{"formula": "alpha-quartz silica", "sg": "P3221, trigonal", "case": "complex formed by the oxygen self-interstitial and silicon-site germanium, defect charge 0, C1 point symmetry", "xc": "r²SCAN", "d(O–O) at the defect [Å]": 1.478, "total spin magnetic moment [Bohr magnetons]": 0}
{"formula": "monoclinic HfO2", "sg": "P21/c", "case": "Sn on Hf's site next to interstitial O, charge +1, C1 symmetry", "xc": "r²SCAN", "d(O–O) at the defect [Å]": 1.404, "total spin magnetic moment [Bohr magnetons]": 1}
{"formula": "bixbyite indium oxide", "case": "complex formed by the oxygen self-interstitial and indium-site zirconium, defect charge +1, C1 point symmetry", "xc": "RPBE at r2SCAN's lattice", "d(O–O) at the defect [Å]": 1.484}
{"formula": "amorphous Al2O3 with a surface OH density of 7.2 nm⁻²", "case": "O atom (bonded to O and Al of the surface) of reacted atomic O (turned into HO2 (with OH from the slab, on Al)), coverage = 0.90/nm2", "xc": "r2SCAN+rVV10", "remark": "one small patch, and a learned potential made the glass; the surface is metastable, as it has a lower form; other products may be lower", "O–O_surf bond length [Å]": 1.46, "interatomic distance of the O-Al bond (adsorbate to substrate) [Å]": 1.83, "height along the surface normal, measured from the adsorbate-free slab's topmost heavy atom [Å]": -0.6}
{"formula": "bare Cu(111) surface", "case": "O atom (bonded to 2 O) of intact adsorbed O3, coverage = 1.14/nm2", "xc": "r2SCAN+rVV10", "remark": "at best metastable, as a reacted form is lower", "oxygen–oxygen bond length [Å]": 1.43, "height along the surface normal, measured from the adsorbate-free slab's topmost heavy atom [Å]": 2.4}
{"formula": "tetragonal rutile tin dioxide", "case": "oxygen self-interstitial, defect charge 0, C2 point symmetry", "xc": "HSE06 at r2SCAN's lattice", "d(O–O) at the defect [Å]": 1.455}
{"formula": "bare a-InGaZnO4", "case": "surface O atom (bonded to O, Zn and In; 2.6 Å below the adsorbate-free surface's top heavy atom) beside reacted F2 (split into F (on Ga and Zn) and F (on Zn)), coverage = 0.86/nm2", "xc": "r2SCAN+rVV10", "remark": "one small patch, and a learned potential made the glass; other products may be lower", "oxygen–oxygen bond length [Å]": 1.49, "O–Zn bond length [Å]": 2.05, "O–In bond length [Å]": 2.08}